Calculated properties

- arsenopyrite-type iridium pernitride, interstitial sodium: the study of a defect (r2SCAN, against HSE06's band edges) defect formation energy E_f (EF at midgap, most favorable chemical potentials) 7.45 eV, formation energy of the interstitial with the Fermi level at midgap, referenced to the pure element 6.94 eV
- Ag4TeS5 (P-1): a fit to the RPA's screening (on r2SCAN's bands) screening parameter μ 1.27 Å⁻¹
- CuCrO4 (copper(II) chromate) (Cmcm), (110) facet: DFT (PBEsol) E_vac − EF 7.73 eV
- Lu2CoGa3 (P-3m1), (11-21) surface: r2SCAN meta-GGA (remark: perhaps lowered by a distortion) E_surf 1.46 J m-2
- B32AsN31 (Imm2): HSE06+D3 total magnetic moment per atom 0.00 μB per atom
- Sn2Te5 (C2/m): r2SCAN+rVV10 formation energy per atom -0.09 eV atom⁻¹
- Na2ZrTe3 (C2/m): the study of doping limits (r2SCAN, against HSE06's band edges) n-type doping limit below the conduction band minimum -0.20 eV, lowest Fermi level attainable by p-type doping, referenced to the VBM -0.05 eV
- CaAgBi (P63mc): r2SCAN+rVV10 formation energy per atom -0.65 eV atom⁻¹
- Y2Zn17 (R-3m): r2SCAN meta-GGA density 7.30 g/cm3, energy relative to competing phases -11 meV/atom, atomisation energy per atom 2.03 eV atom⁻¹, density of states at the Fermi level 0.21 per eV per atom
- Cr5Te4Se4 (C2/m): r2SCAN meta-GGA bulk elastic modulus 52 GPa
- Ti3IrN(031) surface (Imma): DFT (PBEsol) E_vac − EF 4.15 eV
- ordered Ta0.5Nb0.5C(10-14) surface (R-3m): r2SCAN meta-GGA H2O adsorption energy ΔE_ads in the molecular state from r2SCAN -0.61 eV
- Sc2RuCu (P4/mmm): r2SCAN+rVV10 G 53 GPa, Young's modulus E 138 GPa
- NdGaSb2(118) surface (I-42d): r2SCAN+rVV10 E_surf 0.91 J m-2
- Ni2TiGe (Fm-3m): r2SCAN meta-GGA formation energy per atom -0.50 eV atom⁻¹
- ScZr2N3(105) surface (Immm): r2SCAN meta-GGA E_surf 1.97 J m-2
- Zr3SnO8 (P1): r2SCAN meta-GGA electronic contribution to the dielectric constant 4.70, lowest Γ-point optical vibrational wavenumber 107 cm^-1, highest optical phonon frequency for q → 0 including the nonanalytic term 778 cm^-1
- Hf36ZnSi17C18 (P-6m2): r2SCAN meta-GGA total magnetic moment per atom 0.00 μB per atom
- Ti6SiN4 (Cmcm), neutral missing nitrogen atom, N-rich: r2SCAN meta-GGA E_form 3.31 eV
- ordered Ba0.0625Sr0.9375O (Im-3m): r2SCAN+rVV10 G 59 GPa, Young's modulus E 147 GPa
- La3B2N3 (P2/m): r2SCAN meta-GGA formation energy per atom -1.32 eV atom⁻¹
- Ga4SiO8 (C2/m), interstitial magnesium: r2SCAN, against HSE06's band edges donor transition level below the conduction band minimum 0.90 eV, deepest defect level measured from the nearest band edge 0.90 eV
- Hf8C3N2(221) surface (C2/m): r2SCAN meta-GGA H2O adsorption energy ΔE_ads in the molecular state from r2SCAN -0.93 eV
- CuCdSb (F-43m), (100) surface: r2SCAN meta-GGA E_surf 0.64 J m-2